Simulation summary

reaction Al(iPr-amd)Cl* → Al(iPr-amd)* + Cl* on Al-terminated θ-CuAl2(001), iPr-amd: N,N'-diisopropylacetamidinate
functional: r2SCAN+rVV10//rev-vdW-DF2
remark: this method puts whole depositions too far uphill
ΔE_rxn (species adsorbed separately): 0.28 eV

HfO2 in the polar orthorhombic Pca2_1 structure with Al replacing 6.25% and Si replacing 3.12% of the cations, charge-balanced by vacancies on 1.56% of the O sites, stress-free, one quasi-random Hf29Al2SiO63 cell
functional: DFT (PBEsol)
remark: not checked against measurements
a: 5.225 Å
lattice constant b: 4.974 Å
c-axis lattice constant: 5.020 Å

pristine (110) facet of Ta, ordered monolayer of the carboxylic acid C5H10O2 (R-COOH → RCOO* + ½ H2, R = butyl), 5.21 molecules per nm², 2 per cell
functional: r2SCAN+rVV10 on rev-vdW-DF2 geometries
remark: not checked against measurements
WF of the uncoated surface: 5.02 eV

amorphous InGaZnO4, O atom (neighbours Zn at 2.03 Å (which has 5 O), In at 2.16 Å (5 O), Zn at 2.17 Å (5 O), In at 2.27 Å (5 O); 2.69 Å from the defect) at interstitial H (charge -1; as H on metal; nearest metals In at 1.9 Å, In at 2.0 Å, Zn at 3.3 Å, Zn at 3.3 Å and Ga at 3.3 Å)
functional: HSE06 on r2SCAN geometries
remark: such values missed their lab check; a learned potential made the glass; usually not the lowest form at this charge
NQCC C_Q for ¹⁷O: 4.77 MHz
EFG asymmetry parameter η: 0.13